an O vacancy with added Cl near the interface of amorphous HfO2 on amorphous In2O3 (2.0 Å into the amorphous HfO2 from interface 1) was studied in DFT-HSE06 (remark: one site in one model; a metastable level; includes a wider rearrangement of the stack; this method missed its lab check), where its (+3/+2) charge transition level above the a-In2O3 VBM equals 1.92 eV.